Simulation summary

With PBEsol on HSE06 geometries, we obtain for Nb on Zr's site next to a vacancy of O in monoclinic ZrO2 in P21/c (charge +2, spin 1/2, on the O site with 3 Zr at a mean 2.09 Å, about C1 symmetry, nucleus: Zr with 6 O at 2.04 to 2.24 Å, 3.57 Å from the atom with the most spin) (remark: hardly checked against measurements for such a metal; the isotropic part lacks core polarization) a ⁹¹Zr anisotropic hyperfine coupling constant b (A∥ = a + 2b) of -3.47 MHz.

Calculations on substitutional C on the O site in ordered Hf0.5Zr0.5O2 in Pc (O site, 2 Hf + 2 Zr neighbours at a mean 2.19 Å, net moment 0 μB at charge +2 and 1 μB at charge +1, metastable form at charge +1) with HISS + one-dimensional multiphonon theory with HSE06 coupling (remark: it has rearranged away from the named sites; one charge is never the lowest (negative U); from an extrapolated curve; near or past the s-wave limit, so it only shows fast capture; such values missed their lab check badly, and real capture can be far faster) yield a σn (direct multiphonon, 300 K, q = +2) of 1.7e-13 cm².